DFT results

HISS run on complex of an O vacancy with extra H and F near the SiO2/InGaZnO4 interface (both amorphous, model 2), in the amorphous InGaZnO4, 6.6 Å away from interface 1 (remark: one site in one model; a nearby site is lower; a lower state of another sort isn't counted; a lower structure may be missing; not checked against measurements) finished: binding energy (positive if bound) relative to a free H atom and a free F atom (charge +2 before and after) = 9.12 eV, binding energy (positive if bound) relative to a free H atom and a free F atom (Fermi level at the VBM of amorphous InGaZnO4) = 9.12 eV, binding energy (positive if bound) relative to a free H atom and a free F atom (Fermi level at mid-gap of amorphous InGaZnO4) = 9.12 eV